Simulation summary

| Formula | Symmetry | Case | Theory | Remark | Result |
|---|---|---|---|---|---|
| Ti₂N₂O(110) slab | Cmc2₁, orthorhombic | 10.4 Å film | PBE | doubtful: the cells may differ in a second way, such as a distortion that only some of them made, so their differences needn't come from the stated change | electron affinity 2.7 eV |
| Zn₂Mg₃O₅ | R3̄m, rhombohedral | neutral vacant zinc site (Va_{Zn}), 40-atom cell, from the pure elements | r²SCAN+D3(BJ)-ATM | doubtful: it includes the strain energy of another functional's geometry | defect formation energy 5.6 eV |
| Ag₄SeTe(010) slab | Pc, monoclinic | 8.7 Å film | PBEsol | - | surface energy 0.5 J/m2 |
| TiSn3Se8 | P2/m | sheet, 1 layer | PET-OMat-S (machine-learned potential) | doubtful: it includes the strain energy of another functional's geometry | energy of formation -0.5 eV/atom |
| B2 ruthenium monoaluminide(110) slab | - | 12.5 Å film | r2SCAN | - | work function 4.8 eV |
| VTi₃Si₂Ge₂ | Pmmm, orthorhombic | - | r2SCAN | - | lattice constant a 3.579 Å; lattice constant b 4.440 Å; lattice constant c 7.459 Å |
| tantalum digermanide | P3₂12, trigonal | neutral carbon interstitial (Cᵢ), 27-atom cell, Ta-rich | PET-MAD-S 1.6 (machine-learned potential) | - | defect formation energy 3.3 eV |
| Ru₂NbSrSi₂ | P4mm, tetragonal | - | PBE | - | density of states within about 0.4 eV of the Fermi level 0.776 states/eV per atom |